DFT results

crystal & space group & system & method & remark & result \\
\hline
Ta2Au & Fmmm & Zr substituting for Ta, 5.56% Zr & optB88-vdW & - & electronic DOS in a window of about ±0.4 eV centered on the Fermi energy 0.677 states/eV per atom \\
Au2NiCo3Mn2N & No. 42 & - & DFT (LDA) & - & electronic DOS in a window of about ±0.4 eV centered on the Fermi energy 0.971 states/eV per atom; spin polarization near EF -14.50 %; largest local spin magnetic moment μ_spin 2.768 Bohr magnetons \\
CoPdNi6 & Cmmm & Au substituting for Ni (site 3 of 3), 1 in 24 & DFT-r2SCAN & - & electronic DOS in a window of about ±0.4 eV centered on the Fermi energy 0.975 states/eV per atom; spin polarization near EF -70.90 %; total spin moment ms of the cell 26.06 Bohr magnetons; largest local spin magnetic moment μ_spin 2.009 Bohr magnetons \\
Nb2HfSi2C5 & No. 8 & Fe_Nb defect (site 2 of 2), sublattice concentration 1/6 & DFT-r2SCAN & - & electronic DOS in a window of about ±0.4 eV centered on the Fermi energy 0.265 states/eV per atom; spin polarization near EF -14.30 %; total spin moment ms of the cell 4.087 Bohr magnetons; largest local spin magnetic moment μ_spin 3.188 Bohr magnetons \\
W3TaN4 & No. 187 & - & v2-sregTM & - & electronic DOS in a window of about ±0.4 eV centered on the Fermi energy 0.438 states/eV per atom \\
SnCuHf & No. 129 & Zr_Hf defect, sublattice concentration 1/8 & DFT-r2SCAN & - & electronic DOS in a window of about ±0.4 eV centered on the Fermi energy 0.395 states/eV per atom \\
CuNi4Zr & No. 216 & V_Cu⁰ defect, simulation box of 24 atoms & DFT-HSE06 & - & electronic DOS in a window of about ±0.4 eV centered on the Fermi energy 0.469 states/eV per atom \\
Hf2Sc3N4 & No. 12 & - & r2SCAN+rVV10+SOC & - & electronic DOS in a window of about ±0.4 eV centered on the Fermi energy 0.297 states/eV per atom \\
Fe2S3N & No. 6 & - & DFT (LDA) & - & electronic DOS in a window of about ±0.4 eV centered on the Fermi energy 0.528 states/eV per atom; spin polarization near EF -28.10 %; largest local spin magnetic moment μ_spin 0.846 Bohr magnetons \\
Zr4Hf4C4N & No. 12 & - & DFT-HSE06 & doubtful: the average over energy may be far from the value at the Fermi level itself, and can even change the other way & electronic DOS in a window of about ±0.4 eV centered on the Fermi energy 0.267 states/eV per atom \\
In2CuAu8 & No. 71 & - & DFT-HSE06 & - & electronic DOS in a window of about ±0.4 eV centered on the Fermi energy 0.264 states/eV per atom \\
perovskite NiLaO3 & No. 167 & substitutional vanadium on the La site, sublattice concentration 1/8 & DFT-r2SCAN & doubtful & electronic DOS in a window of about ±0.4 eV centered on the Fermi energy 0.134 states/eV per atom; total spin moment ms of the cell 10 Bohr magnetons; largest local spin magnetic moment μ_spin 1.318 Bohr magnetons \\
V2TaZrGe2 & No. 99 & Vac_Ge⁰ defect (next to 4 Ta, 4 V and 1 Zr), simulation box of 24 atoms & mBEEF & - & electronic DOS in a window of about ±0.4 eV centered on the Fermi energy 0.592 states/eV per atom \\
Cr6GaGe & Pm-3 & - & optB86b-vdW & - & electronic DOS in a window of about ±0.4 eV centered on the Fermi energy 0.735 states/eV per atom \\
TiSi2 & C2/c & Mn substituting for Ti, 1 in 10 & DFT-PBEsol & - & electronic DOS in a window of about ±0.4 eV centered on the Fermi energy 0.336 states/eV per atom; spin polarization near EF 1.96 %; total spin moment ms of the cell 2.344 Bohr magnetons; largest local spin magnetic moment μ_spin 1.976 Bohr magnetons \\
hexagonal ZrP & - & - & rSCAN & - & electronic DOS in a window of about ±0.4 eV centered on the Fermi energy 0.312 states/eV per atom \\
GaAl9Mn3 & No. 9 & far configuration & DFT-r2SCAN & - & electronic DOS in a window of about ±0.4 eV centered on the Fermi energy 0.394 states/eV per atom; spin polarization near EF -14.29 %; total spin moment ms of the cell 10.76 Bohr magnetons; largest local spin magnetic moment μ_spin 2.165 Bohr magnetons; pair interaction energy E_int (negative values indicate attraction) 0.008 eV \\
PtTa4 & No. 87 & - & HISS & - & electronic DOS in a window of about ±0.4 eV centered on the Fermi energy 0.533 states/eV per atom \\
Ti2Zr2MoC5 & R3m & Hf substituting for Zr (site 1 of 2), 1 in 8 & vdW-DF3-opt1 & - & electronic DOS in a window of about ±0.4 eV centered on the Fermi energy 0.273 states/eV per atom \\
Al4AgCuNi6 & No. 139 & - & LAK & - & electronic DOS in a window of about ±0.4 eV centered on the Fermi energy 0.468 states/eV per atom \\
Rh2AsSb & No. 14 & Bi_As defect, 12.5% Bi-doped & DFT-r2SCAN & - & electronic DOS in a window of about ±0.4 eV centered on the Fermi energy 0.441 states/eV per atom \\
VZrB4 & No. 191 & Hf_Zr defect, sublattice concentration 1/4 & OFR2 & - & electronic DOS in a window of about ±0.4 eV centered on the Fermi energy 0.340 states/eV per atom \\
Al3MoTi4 & No. 123 & Ge_Al defect (site 2 of 3), sublattice concentration 1/12 & DFT-PBEsol & - & electronic DOS in a window of about ±0.4 eV centered on the Fermi energy 0.754 states/eV per atom \\
TiHfTe4 & No. 10 & Lu_Hf defect, sublattice concentration 1/4 & SG4 & - & electronic DOS in a window of about ±0.4 eV centered on the Fermi energy 0.392 states/eV per atom \\